PBEsol predicts that ZnMnAsO (P4mm) has a largest spin moment on one atom of 3.526 μB.

HSE06 predicts that BaPdSnSi2 (I4mm) has a density of states within about 0.4 eV of the Fermi level of 0.294 states/eV per atom.

HSE06 gives the (110) surface of La2CoAg (P21/m) (10.3 Å film) a density of states within about 0.2 eV of the Fermi level of 0.551 states/eV per atom.

PBEsol predicts that Ta₈Pd (I4/mmm) has a bulk modulus of 212 GPa.

SevenNet-0 (machine-learned potential) gives La₄Y₂Sn₃N₂ (Imm2) a shear modulus (Hill average) of 9.38 GPa, a Young's modulus (Hill average) of 26.48 GPa, a highest zone-centre vibration of the computed cell of 449.9 cm⁻¹, an energy of mixing from La6Sn3N2 and Y6Sn3N2 in the I4/mmm structure of 23.36 meV/atom, a Poisson's ratio (Hill average) of 0.411 and a longitudinal speed of sound in a polycrystal of 3.235 km/s.

PBEsol gives RuCoNiCu2Al5 (Amm2) a density of states within about 0.4 eV of the Fermi level of 0.333 states/eV per atom, a shear modulus (Hill average) of 83.81 GPa, a Young's modulus (Hill average) of 215.7 GPa, a highest zone-centre vibration of the computed cell of 389.1 cm⁻¹, a largest spin moment on one atom of 0.129 μB and an energy of mixing from RuNi2Cu2Al5 and RuCo2Cu2Al5 in the Amm2 structure of -5.215 meV/atom.

PET-MAD-S 1.6 (machine-learned potential) gives neutral antisite Se on the Mo sublattice (site 3 of 4) in a sheet of TiMo₄S₈Se₂ (30-site supercell, all Δμ = 0 relative to the elemental phases) a formation energy of 6.01 eV.

r2SCAN gives a two-dimensional crystal of In₂ZrI₆ (R3̄) (thickness of 4 layers) an electron affinity of 4.18 eV.

r2SCAN predicts that a neutral Se monovacancy (site 4 of 4) in a sheet of Hf₃TaSe₈ (36-atom supercell) has a work function of 4.97 eV.

r2SCAN predicts that ordered Zr₀.₈Ti₀.₂N(110) (I4/m) (5.0 Å slab) has a surface energy of 2.31 J/m2.

HSE06 predicts that a neutral Zn monovacancy (4-fold site) in ordered Mg₀.₅Zn₁.₅LaAl₂ (P4̄m2) (30-atom supercell) has a density of states within about 0.4 eV of the Fermi level of 0.342 states/eV per atom.

rVV10 predicts that a two-dimensional crystal of YHBrI (P3̄m1) (thickness of 2 layers) has a hole mass (harmonic mean over directions) of 1.093 m_e.

TM predicts that a Ge atom occupying a Sb lattice site (site 5 of 5) in In₇P₂Sb₅ (P1) (substituted fraction x = 1/10) (remark: doubtful: it includes the strain energy of another functional's geometry) has a substitution energy of 0.64 eV.

vdW-DF-cx predicts that CaRhPtGa2 (P4/nmm) (remark: doubtful) has a density of states within about 0.2 eV of the Fermi level of 0.359 states/eV per atom.

vdW-DF-C09 predicts that Ag₅Al₂(101̄1) (R3̄m) (7.5 Å slab) (remark: doubtful: it includes the strain energy of another functional's geometry) has a surface energy of 1.37 J/m2.

optB88-vdW predicts that Sc₄FeTe(001) (C2/c) (10.1 Å slab) has a density of states within about 0.2 eV of the Fermi level of 1.054 states/eV per atom.

PBEsol gives In₃SnBi (P2₁/m) a lattice constant a of 4.867 Å, a lattice constant b of 4.975 Å, a lattice constant c of 11.45 Å, a density of 8.223 g/cm³, a mean distance to the nearest neighbour of 3.192 Å and a β of the conventional cell of 101.7 °.

r2SCAN gives B substituting for C in Hf6C (P-31m) (1 in 4) a density of states within about 0.4 eV of the Fermi level of 0.773 states/eV per atom.

BEEF-vdW predicts that PtNi₂Cu₅ (I4/mmm) has a density of states within about 0.2 eV of the Fermi level of 0.657 states/eV per atom.

r²SCAN+D3(BJ)+SOC predicts that a neutral Ge vacancy in YIr6Ge3Si (P-6m2) (33-atom cell) has a density of states within about 0.4 eV of the Fermi level of 0.429 states/eV per atom.

PBEsol predicts that TaNb8 (Immm) has a lattice constant a of 3.270 Å, a lattice constant b of 9.801 Å, a lattice constant c of 9.817 Å, a density of 9.754 g/cm³, a mean distance to the nearest neighbour of 2.826 Å and a mean distance from Ta to its 8 nearest neighbours of 2.838 Å.

r²SCAN+D3(BJ)-ATM gives an As atom occupying a Te lattice site (site 2 of 3) in ordered Hf₀.₅Zr₀.₅Se₀.₅Te₁.₅ (Cm) (substituted fraction x = 1/18) (remark: doubtful: it includes the strain energy of another functional's geometry) a substitution energy of 0.83 eV.

PET-MAD-S 1.6 (machine-learned potential) predicts that Pt₅Ge (C2/m) has a bulk modulus of 207 GPa.

r2SCAN predicts that a Hf atom occupying a Ta lattice site (8-fold site) in Ta₄Al₃ (P6/mmm) (substituted fraction x = 1/16) has a substitution energy of -0.02 eV.